Q: What does r2SCAN+rVV10 give for cubic caesium calcium iodide?
A: The calculated band gap is 4.13 eV.